Calculated properties

When the rhombohedral Al2O3(0001)/RbO(011) heterointerface is calculated with r2SCAN+rVV10 with HSE06 band edges, the valence offset (film less substrate) is -2.39 eV and the conduction offset (film less substrate) is 2.31 eV. We ran r2SCAN+rVV10 with HSE06 band edges on the P2O5(100)/CuAlTe2(110) heterointerface and found that its valence offset (film less substrate) is -6.48 eV and its conduction offset (film less substrate) is -0.987 eV.